Calculations on SnNiO$_3$ in R-3 with r²SCAN+U yield a per-axis rms displacement of Ni atoms from equilibrium at 298 K of 0.065 Å, a per-axis rms displacement of Sn atoms from equilibrium at 298 K of 0.057 Å and a per-axis rms displacement of O atoms from equilibrium at 298 K of 0.070 Å. Calculations on HfRuP in P-62m with r²SCAN yield a per-axis rms displacement of Hf atoms from equilibrium at 298 K of 0.063 Å, a per-axis rms displacement of Ru atoms from equilibrium at 298 K of 0.075 Å and a per-axis rms displacement of P atoms from equilibrium at 298 K of 0.067 Å. Calculations on K$_2$FeSO$_4$F$_3$ in Pbcn with r²SCAN+U yield a per-axis rms displacement of K atoms from equilibrium at 298 K of 0.153 Å, a per-axis rms displacement of Fe atoms from equilibrium at 298 K of 0.101 Å, a per-axis rms displacement of S atoms from equilibrium at 298 K of 0.114 Å, a per-axis rms displacement of O atoms from equilibrium at 298 K of 0.147 Å and a per-axis rms displacement of F atoms from equilibrium at 298 K of 0.134 Å. Calculations on Ta$_4$Sr$_5$O$_{15}$ in P-3c1 with r²SCAN yield a per-axis rms displacement of Sr atoms from equilibrium at 298 K of 0.085 Å, a per-axis rms displacement of Ta atoms from equilibrium at 298 K of 0.056 Å and a per-axis rms displacement of O atoms from equilibrium at 298 K of 0.091 Å. With r²SCAN, we obtain for ZnAgF$_6$ in R-3 a per-axis rms displacement of Ag atoms from equilibrium at 298 K of 0.087 Å, a per-axis rms displacement of Zn atoms from equilibrium at 298 K of 0.098 Å and a per-axis rms displacement of F atoms from equilibrium at 298 K of 0.126 Å. With r²SCAN, we obtain for Al$_8$Cu$_4$Y in I4/mmm a per-axis rms displacement of Y atoms from equilibrium at 298 K of 0.069 Å, a per-axis rms displacement of Cu atoms from equilibrium at 298 K of 0.083 Å and a per-axis rms displacement of Al atoms from equilibrium at 298 K of 0.080 Å. Calculations on In$_2$Se$_3$ in I4$_1$md with r²SCAN+rVV10 yield a per-axis rms displacement of In atoms from equilibrium at 298 K of 0.157 Å and a per-axis rms displacement of Se atoms from equilibrium at 298 K of 0.179 Å. Calculations on Mn$_9$Zn$_3$O$_{16}$ in P-4m2 with r²SCAN+U yield a per-axis rms displacement of Zn atoms from equilibrium at 298 K of 0.076 Å, a per-axis rms displacement of Mn atoms from equilibrium at 298 K of 0.068 Å and a per-axis rms displacement of O atoms from equilibrium at 298 K of 0.076 Å. With r²SCAN+rVV10, we obtain for La$_2$OTe$_2$ in Ibam a per-axis rms displacement of La atoms from equilibrium at 298 K of 0.095 Å, a per-axis rms displacement of O atoms from equilibrium at 298 K of 0.102 Å and a per-axis rms displacement of Te atoms from equilibrium at 298 K of 0.102 Å. Calculations on Na3HoCl6 in P21/c with r²SCAN+rVV10 yield a per-axis rms displacement of Na atoms from equilibrium at 298 K of 0.188 Å, a per-axis rms displacement of Ho atoms from equilibrium at 298 K of 0.123 Å and a per-axis rms displacement of Cl atoms from equilibrium at 298 K of 0.165 Å. Calculations on CaNiGe2 in Cmcm with r²SCAN yield a per-axis rms displacement of Ca atoms from equilibrium at 298 K of 0.093 Å, a per-axis rms displacement of Ni atoms from equilibrium at 298 K of 0.088 Å and a per-axis rms displacement of Ge atoms from equilibrium at 298 K of 0.089 Å. Calculations on TaZrC$_2$ in R-3m with r²SCAN yield a per-axis rms displacement of Zr atoms from equilibrium at 298 K of 0.051 Å, a per-axis rms displacement of Ta atoms from equilibrium at 298 K of 0.053 Å and a per-axis rms displacement of C atoms from equilibrium at 298 K of 0.059 Å. With r²SCAN, we obtain for CuLiF$_4$ in P2$_1$/c a per-axis rms displacement of Li atoms from equilibrium at 298 K of 0.178 Å, a per-axis rms displacement of Cu atoms from equilibrium at 298 K of 0.094 Å and a per-axis rms displacement of F atoms from equilibrium at 298 K of 0.123 Å. Calculations on SmBr$_3$ in Cmcm with r²SCAN+rVV10 yield a per-axis rms displacement of Sm atoms from equilibrium at 298 K of 0.110 Å and a per-axis rms displacement of Br atoms from equilibrium at 298 K of 0.119 Å. With r²SCAN, we obtain for AlGaO$_3$ in R32 a per-axis rms displacement of Ga atoms from equilibrium at 298 K of 0.057 Å, a per-axis rms displacement of Al atoms from equilibrium at 298 K of 0.057 Å and a per-axis rms displacement of O atoms from equilibrium at 298 K of 0.061 Å. With r²SCAN, we obtain for AgCs$_2$F$_4$ in Cmce a per-axis rms displacement of Cs atoms from equilibrium at 298 K of 0.145 Å, a per-axis rms displacement of Ag atoms from equilibrium at 298 K of 0.111 Å and a per-axis rms displacement of F atoms from equilibrium at 298 K of 0.160 Å.